First-principles data

HSE run on silver titanium fluoride (Ag2TiF6) (P42/mnm, No. 136) finished: calculated least direct gap = 4.22 eV, calculated band gap with spin-orbit coupling = 4.15 eV
HSE run on lanthanum iridium hydride (LaIrH6) (R-3m, No. 166) finished: calculated least direct gap = 3.31 eV, calculated band gap with spin-orbit coupling = 3.14 eV, calculated least direct gap with spin-orbit coupling = 3.14 eV
HSE run on CeLaN2I (P21/m, No. 11) finished: calculated least direct gap = 2.77 eV, calculated band gap with spin-orbit coupling = 2.59 eV, calculated least direct gap with spin-orbit coupling = 2.71 eV
HSE run on Co2S3 (P21/m) finished: calculated least direct gap = 1.41 eV, calculated band gap with spin-orbit coupling = 0.59 eV, calculated least direct gap with spin-orbit coupling = 1.40 eV
HSE run on C3H7MgNO7 (P212121) finished: calculated least direct gap = 6.69 eV, calculated band gap with spin-orbit coupling = 6.66 eV
HSE run on KIBr (I4/mmm) finished: calculated least direct gap = 2.69 eV, calculated band gap with spin-orbit coupling = 2.38 eV, calculated least direct gap with spin-orbit coupling = 2.38 eV
r2SCAN+U run on sodium copper cobalt fluoride (NaCuCoF5) (P-1, No. 2) finished: calculated least direct gap = 1.18 eV
HSE run on C18H10Cl4N2 (P-1, No. 2) finished: calculated least direct gap = 3.68 eV, calculated band gap with spin-orbit coupling = 3.68 eV
r2SCAN+rVV10 run on C18H26N2Se2Sn (C2, No. 5) finished: calculated least direct gap = 3.08 eV, calculated band gap with spin-orbit coupling = 3.01 eV
r2SCAN+U run on RuCuLaBaO6 (I-4, No. 82) finished: calculated least direct gap = 0.83 eV
HSE run on sodium lithium neptunium selenide (NaLiNpSe3) (P21/m, No. 11) finished: calculated least direct gap = 2.09 eV
HSE run on CaTiP2O8 (C2/c, No. 15) finished: calculated least direct gap = 4.40 eV, calculated band gap with spin-orbit coupling = 4.40 eV
HSE run on rubidium lithium vanadium iodide (Rb2LiVI6) (C2/m, No. 12) finished: calculated least direct gap = 1.71 eV, calculated band gap with spin-orbit coupling = 1.58 eV
GW (G₀W₀@HSE06) run on strontium ruthenium oxide (SrRuO3) (Cm, No. 8) finished: calculated least direct gap = 1.26 eV, quasiparticle weight at valence top = 0.72, quasiparticle weight at conduction bottom = 0.71
HSE run on sodium lithium manganese fluoride (NaLiMn2F6) (R3, No. 146) finished: calculated least direct gap = 5.36 eV
HSE run on LiNbRuSn intermetallic (F-43m, No. 216) finished: calculated least direct gap = 1.74 eV, calculated band gap with spin-orbit coupling = 0.99 eV, calculated least direct gap with spin-orbit coupling = 1.62 eV